Hf2Se [P6_3/mmc, hexagonal] by PBEsol => density of states N(E) averaged over approximately E_F ± 0.2 eV 0.395 states/eV per atom
Ge4Si3C [Pm, monoclinic], -3.6% biaxial strain in the (100) plane, other dimensions held by HSE06 => density of states N(E) averaged over approximately E_F ± 0.2 eV 0.078 states/eV per atom, energy difference ΔE with respect to the unstrained lattice 38.25 meV per atom, average of the two in-plane principal stresses (tension taken as positive) -9.873 GPa